Computed values

Crystal; Symmetry; Case; Functional; Remark; Result
zincblende InSb; F-43m, No. 216; In-site Ge, 1-in-16 replacement; WC; doubtful: it includes the strain energy of another functional's geometry; ΔE_sub 0.7 eV
HfCo2P2 (10-11); P-3m1, No. 164; 13.9-Å-thick slab; DFT (PBEsol); -; N(E) within ~0.2 eV of EF 0.881 states/eV per atom
Sr4CaZn; P4/mmm, No. 123; -; DFT (r2SCAN); without LO-TO splitting; highest Γ-point phonon frequency 125 cm⁻¹
B20 NiSi; P213, No. 198; Si-site Be, 12.5% Be doping; vdW-DF3-opt2; -; N(E) within ~0.4 eV of EF 0.287 states/eV per atom